Calculated properties

Compound & Space group & System & Theory & Remark & Result \\
\hline
O$_{10}$Si$_{3}$Sr$_{4}$ & I4/mmm, No. 139 & - & WC & doubtful: it includes the strain energy of another functional's geometry & formation energy per atom -2.98 eV per atom \\
AgMnS$_{4}$Ti & Imma, No. 74 & - & PBEsol & - & density of states within about 0.4 eV of the Fermi energy 0.495 states/eV per atom; G$_{H}$ 21.64 GPa; VRH-averaged elastic modulus E 59.39 GPa; highest spin magnetic moment among all atomic sites 3.005 μB; VRH Poisson's ratio 0.372; polycrystalline longitudinal sound velocity 4.916 km s⁻¹ \\
Sc5IrIn4 & P4/mmm & -0.5% biaxial strain in the (001) plane & PBEsol & - & calculated E$_{gap}$ 0.00 eV \\
YAgSe2 & C2/m & - & r²SCAN & - & m$_{h}$* (harmonic average over directions) 0.396 m_e \\